DFT results

r²SCAN+rVV10 gives an unsupported 5-cation-layer (111) slab cleaved from ferroelectric o-ZrO2 (Pca21) (polar axis along c, in-plane lattice parameters relaxed, areas refer to the as-cut cell, clean surfaces) (remark: not checked against measurements) a polar displacement in the film's middle as a share of the bulk's (along the bulk's direction) of 77 %, a polar displacement of the cations relative to the anions in the film's middle (in-plane magnitude) of 0.223 Å and a polar displacement of the cations relative to the anions in the film's middle (toward the positive face) of 0.071 Å.
r²SCAN+rVV10 predicts that a free-standing (111) film of 6 cation layers cut from polar orthorhombic (Pca21) HfO2 (polar axis c, bare) (remark: not checked against measurements) has a polar displacement in the film's middle as a share of the bulk's (along the bulk's direction) of 75 %, a polar displacement of the cations relative to the anions in the film's middle (in-plane magnitude) of 0.220 Å and a polar displacement of the cations relative to the anions in the film's middle (toward the positive face) of 0.065 Å.
r²SCAN+rVV10 gives an unsupported 4-cation-layer (010) slab cleaved from ferroelectric o-Hf0.5Zr0.5O2 (Pca21) (2 H2O adsorbed for every 27 Å² of each face, alternately stacked Hf and Zr planes, polar direction parallel to c) (remark: not checked against measurements) a polar displacement in the film's middle as a share of the bulk's (along the bulk's direction) of 107 %, a polar displacement of the cations relative to the anions in the film's middle (in-plane magnitude) of 0.310 Å and a polar displacement of the cations relative to the anions in the film's middle (out-of-plane magnitude) of 0.000 Å.